Q: What does PBEsol ΔSCF on r²SCAN+rVV10 geometries give for a C atom (bonded to 3 H and N; one of 4 alike) of intact adsorbed Mo(NtBu)2(NMe2)2 on hydroxylated monoclinic HfO2(-111), with 2.3 terminal OH and 2.3 bridging OH per nm² (coverage 0.57 per nm²) (remark: its lab check passed, but had no case like this)?
A: The core-level C 1s binding energy (from the vacuum level of the adsorbate-free surface, calibrated to one measured line) is 289.84 eV.